Calculated properties

crystal, symmetry, system, functional, remark, result
"β-Si3N4(0001) (NH2: 6.0 nm⁻², NH: 6.0 nm⁻²)", -, "band of the C-H stretch of CH3 bonded to N (the lower in wavenumber of 2 such; 2 modes per cell) at the reacting site after the step N-H* + SiMe2(NMe2)2 → N-SiMe2(NMe2)* + HNMe2, lateral cell size 1.5 nm²", PBEsol, not checked against measurements; the product may have lower forms, I_IR per cell (E ⊥ surface) 110 km/mol
interstitial O in amorphous In-Ga-Zn oxide (In:Ga:Zn = 4:2:3), -, "at a site where it rests at charge 0 as a peroxide ion, with O bonded to Ga at 1.89 Å, Zn at 2.09 Å, and O bonded to Ga at 2.05 Å, Zn at 2.25 Å, In at 2.40 Å", DD-PBE0, "a learned potential made the glass; not checked against measurements, and a related check on crystals missed; one site in one model", E_CBM - E(0/-2) 0.93 eV; E(0/-2) - E_VBM 2.14 eV
amorphous In-Ga-Zn oxide (In:Ga:Zn = 3:1:2), -, "Ga atom (bonded to 4 O; 3.33 Å from the defect) at an O vacancy (charge +2; the missing O was bonded to 4 In; nearest metals In at 2.0 Å, In at 2.3 Å, In at 2.4 Å, In at 2.4 Å and Ga at 3.3 Å)", r2SCAN, "not checked against measurements; a learned potential made the glass; includes a lasting rearrangement of the glass; without the cell's charged background, about 0.2 eV higher per unit of positive charge; with the core hole its sign may differ", initial-state gallium 1s core-electron binding energy minus its mean value in the film without defects 0.06 eV; defect-induced initial-state shift in the Ga 1s binding energy of the same atom 0.13 eV
the gas-phase dissociative electron attachment e⁻ + Mo(EtCp)(NO) → Mo(EtCp)⁻ + NO, -, -, B2GP-PLYP-D3(BJ)//ωB97X-D3(BJ), not checked against measurements; a ground state's spin is unsure; spin-contaminated, thermochemical onset at 0 K 2.43 eV
bare NiAl(110), -, "Cl atom (bonded to Al of the surface; one of 2 alike) of reacted SnCl4 (split into Cl3Sn (on Al and Ni) and Cl (on Al and Ni)), coverage 1.08 per nm²", r2SCAN on r2SCAN+rVV10 geometries, other products may be lower, "ground-state q_Bader(Cl) -0.78 e; QTAIM charge of Cl in the presence of the core hole, including the hole's charge -0.10 e; adsorbate's uptake of Bader electrons in response to core ionisation (overstates the charge transfer) 0.50; peak-to-peak variation of the initial-state chlorine 2p3/2 shift among like atoms 0.09 eV"
near-interface O dangling-bond defect (O bonded to two Hf) with additional H in a-HfO2/monolayer WSe2, -, at a depth of 1.6 Å in amorphous HfO2 from interface 1, r2SCAN+rVV10, one site in one model; a lower structure may be missing; not checked against measurements, passivation reaction energy (negative if exothermic) exchanging atoms with H2 molecules (Fermi level at mid-gap of monolayer WSe2) -0.92 eV
clean Si(111)-2×2 with adatoms, -, "band of the Si-H stretch of SiH bonded to four Si (one mode per cell) at the reacting site after the step SiH4(g) → SiH3* + H* (at an adatom and the nearest rest atom (bare Si and bare Si)), lateral cell size 1.5 nm²", r2SCAN+rVV10, the product may have lower forms, ω_harm 2119 cm-1; anharmonic frequency (Morse estimate) 2035 cm-1; harmonic wavenumber ν̃ of the deuterated analogue (D instead of H) 1526 cm-1
ZnInGaO4, R3m, "Hf on Zn's site, ordered model, charge +2, no free-carrier scattering, averaged over directions", HSE06 (partly with r2SCAN force constants) + T-matrix and Boltzmann transport, "the same calculation in r2SCAN missed its lab check on dopants that give free carriers; the defect's scattering is probably a little low; the real, disordered material conducts heat much less well", defect density required to reduce the lattice thermal conductivity by 10% at 300 K 3.2e+19 per cm³; defect density required to reduce the lattice thermal conductivity by 50% at 300 K 6.4e+20 per cm³
bare Ru(0001), -, "O atom (bonded to 2 H, and to Ru of the surface) of intact adsorbed H2O, coverage 0.99 per nm²", RPBE ΔSCF on r2SCAN+rVV10 geometries, -, Fermi-referenced O 1s XPS binding energy calibrated to a single measured peak 533.14 eV
pair of neutral Mn and Cs atoms in vacuum, -, most stable electronic state found within the spin-unrestricted approach, scalar-relativistic LDA, unlike r2SCAN's, N↑ − N↓ at 1.5 Å separation 2; N↑ − N↓ at 1.6 Å separation 2
RuAl, Pm-3m, "antiphase boundary on (110), with a shift of 1/2[1-11], after sliding sideways from the ideal structure, under 2% tensile biaxial strain in the plane", LDA on r2SCAN geometries, the same calculation in r2SCAN missed its lab check, planar fault energy 654 mJ/m²
H-terminated GaN(0001), -, "reaction GaCH3(g) + H* → GaH(CH3)* (insertion in a surface bond) at a surface Ga atom, 0.75 ML H coverage, 1.05 nm² surface cell", ωB97M-V//r2SCAN+rVV10, not checked against measurements; other bonds change too, ΔE‡_rev 1.53 eV
"GeCl4 + SiHCl3 → GeCl3SiCl3 + HCl (silylation, gas phase)", -, -, ωB97X-D3(BJ), -, length of the reacting Ge–Cl bond in the first reactant 2.11 Å; MBO(Ge–Cl) for the reacting bond in the first reactant 1.12; Ge partial charge in the first reactant (Hirshfeld scheme) 0.42 e; second reactant's reacting H–Si bond length 1.47 Å; Mayer bond order of the second reactant's reacting hydrogen–silicon bond 0.94
gaseous InH2Ph⁻, -, "doublet, anion of: dihydrido(phenyl)indium", ωB97X-D3(BJ), -, zero-point vibrational energy (ZPVE) 2.729 eV
Cl atom loss from gaseous WF3Cl to form WF3, -, -, CCSD(T)//ωB97X-D3(BJ), not checked against measurements; a ground state's spin is unsure, bond dissociation energy at 0 K 3.82 eV
amorphous InGaO_x (In/Ga = 1/1), -, "O atom (bonded to 1 In and 2 Ga; 3.66 Å from the defect) at interstitial H (charge -1; as a hydroxyl; nearest metals Ga at 2.4 Å, Ga at 2.5 Å, In at 2.7 Å, In at 2.7 Å and Ga at 2.7 Å)", r2SCAN, "such values missed their lab check; a learned potential made the glass; metals trap two of the electrons, and in HSE06 such forms are almost never as stable as charge +1; includes a lasting rearrangement of the glass", nuclear quadrupole coupling constant C_Q of ¹⁷O 4.13 MHz; EFG asymmetry parameter η 0.15
Mo((CH3)3CN)2(N(CH3)2)2 adsorbed on Si-terminated hexagonal MoSi2(10-11), -, -, RPBE//rev-vdW-DF2, "the same calculation in rev-vdW-DF2 missed its lab check; some starts fell apart, so it may be short-lived", "chemisorption or physisorption energy (negative if bound) 0.90 eV; formation energy taking Mo(s), CH4(g), NH3(g) and H2(g) as the reference states 13.89 eV"
gas-phase reaction MoOCl4 + HOSiH2OSiH2OH → MoO(OSiH2OSiH2OH)Cl3 + HCl, -, second reactant: a molecular model of a pair of neighbouring silanols; surface modeled: silica, ωB97M-V//ωB97X-D3(BJ), -, Eckart tunnelling factor κ at 100 °C for the highest TS 0.67; Eckart tunnelling factor κ at 200 °C for the highest TS 0.70; Eckart tunnelling factor κ at 300 °C for the highest TS 0.72; Eckart tunnelling factor κ at 400 °C for the highest TS 0.74
the gas-phase dissociation AlCl(NMe2) → Al(NMe2) + Cl, -, -, ωB97M-V//ωB97X-D3(BJ), not checked against measurements, bond dissociation energy at 0 K 3.19 eV
elementary step SiBr4* + * → SiBr3* + Br* on TaSi2(10-12) with Si termination, -, -, r2SCAN+rVV10//rev-vdW-DF2, the same calculation in rev-vdW-DF2 missed its lab check, reaction barrier measured from the adsorbed reactant 0.42 eV; transition-state energy referenced to the vapor-phase reactant -0.11 eV
"dissociative electron ionisation of isolated RhCl(CO) (products: RhCl, CO⁺, 2 e⁻)", -, -, CCSD(T)//ωB97X-D3(BJ), not checked against measurements; a ground state's spin is unsure, thermochemical onset at 0 K 15.95 eV
parallel-aligned MoSe2 bilayer with the top layer shifted halfway from AbA BcB to AbA CaC stacking, -, "sites labeled bottom to top, uppercase for anions, external vertical electric field D/ε0, upward taken as positive, frozen geometry", r2SCAN+rVV10, not checked against measurements, total energy referenced to the AbA BcB-stacked structure (both at -2 V/nm) 15.62 meV per unit cell; total energy referenced to the AbA BcB-stacked structure (both at -1 V/nm) 15.38 meV per unit cell; total energy referenced to the AbA BcB-stacked structure (both at -0.4 V/nm) 15.23 meV per unit cell; total energy referenced to the AbA BcB-stacked structure (both at 0 V/nm) 15.13 meV per unit cell; total energy referenced to the AbA BcB-stacked structure (both at 0.4 V/nm) 15.03 meV per unit cell; total energy referenced to the AbA BcB-stacked structure (both at 1 V/nm) 14.88 meV per unit cell
reaction ReO3F⁺(g) → ReO3(g) + F⁺(g), -, -, ωB97M-V//ωB97X-D3(BJ), not checked against measurements, dissociation energy at 0 K 10.53 eV
4H-SiC(0001) surface with one OH bonded to each topmost Si atom, -, "surface O atom (bonded to H and Si, and to Zr of the adsorbate; donating an H bond to O; level with the adsorbate-free surface's top heavy atom; one of 2 alike) beside reacted Zr(NMe2)4 (turned into C8H26N4Zr (with H2 from the slab, on O)), adsorption density 1.02 nm⁻²", r2SCAN ΔSCF on r2SCAN+rVV10 geometries, "its lab check passed, but had no case like this; an idealized termination; other products may be lower", "O 1s binding energy (referenced to the vacuum level of the adsorbate-free surface, calibrated to one measured line) 537.04 eV"
monoclinic MoF5, C2/m, -, rev-vdW-DF2, not checked against measurements; has imaginary modes; open d shells are described poorly without a U, "ΔG_f(200 °C) from Mo(s) and F2(g, 1 bar), harmonic approximation -2.215 eV/atom; ΔG_f(300 °C) from Mo(s) and F2(g, 1 bar), harmonic approximation -2.153 eV/atom; ΔG_f(400 °C) from Mo(s) and F2(g, 1 bar), harmonic approximation -2.093 eV/atom"
isolated Ba⁰–Ba⁰ atom pair, -, "energies in the center-of-mass system, classical scattering by the repulsive branch of the lowest state identified", scalar-relativistic r2SCAN, not checked against measurements, diffusion cross section at 100 eV 6.96 Å²; diffusion cross section at 300 eV 4.17 Å²; diffusion cross section at 1000 eV 2.20 Å²; diffusion cross section at 3000 eV 1.15 Å²
HfHCl(ads) on HfN(100) with Hf/N termination, -, -, RPBE//rev-vdW-DF2, the same calculation in rev-vdW-DF2 missed its lab check, reaction energy for formation from Hf(s) and HCl(g) -1.55 eV
hexagonal BN, -, Cu substitutional on B, r2SCAN+rVV10 with HSE06 band edges, a further charge may be stable; this method missed its lab check, maximum stable charge state 1 e; minimum stable charge state -2 e
clean molybdenum (110) surface, -, "reaction F* + SiMe3* → SiMe3F (ligand's removal by a reducing agent's fragment; following SiMe3F → SiMe3* + F*; the grafted Si is bonded to three Mo of the surface), 1.12 nm² slab cell", rev-vdW-DF2//r2SCAN+rVV10, not checked against measurements, ΔE to the non-interacting products (reaction energy) 1.13 eV; energy of reaction to the adsorbed products (desorption not included) 0.60 eV; ΔE_des of the gaseous product 0.53 eV
amorphous SiO2 with 4.1×10¹⁴ OH/cm², -, "reaction O-H* + Ru(tmm)(CO)3 → O-Ru(CO)3(tmm·H)* (Ru(tmm)(CO)3 = tricarbonyl(trimethylenemethane)ruthenium) at a full inhibitor layer of CF3COOH (bound by CF3COOH + OH* → C2O2F3* + H2O; 3.4 per nm²), less one molecule per cell,, lateral cell area: 1.45 nm²", rev-vdW-DF2//r2SCAN+rVV10, not checked against measurements; one patch of a glass that a learned potential made; the slab has a lower form, ΔE_r for forming the adsorbed products from the non-interacting reactants -0.09 eV
amorphous GaZnO_x (Ga/Zn = 1/2), -, "Zn atom (bonded to 4 O; 2.80 Å from the defect) at an O vacancy holding two H (charge 0; as two H on metals; the missing O was bonded to 1 Ga and 3 Zn; nearest metals Zn at 1.6 Å, Ga at 1.9 Å, Zn at 1.9 Å, Zn at 3.0 Å and Zn at 3.2 Å)", LAK on r2SCAN geometries, such values missed their lab check; a learned potential made the glass, electric quadrupole interaction constant C_Q(⁶⁷Zn) -25.5 MHz
reaction IrOBr3⁺(g) → IrBr3(g) + O⁺(g), -, -, ωB97M-V//ωB97X-D3(BJ), not checked against measurements, dissociation energy at 0 K 7.91 eV